Task: estimate the PBEsol result for tetragonal Fe$_2$CoNi$_2$ (I4mm).
Answer: magnetic moment per atom 1.65 μB/atom

Q: What does PBE give for orthorhombic Cs$_2$Pt$_3$S$_2$Se$_2$ (Fmm2) (-2% biaxial strain in the (001) plane)?
A: The strain energy per atom is 5.898 meV/atom and the average in-plane normal stress (+ tensile, − compressive) is -1.536 GPa.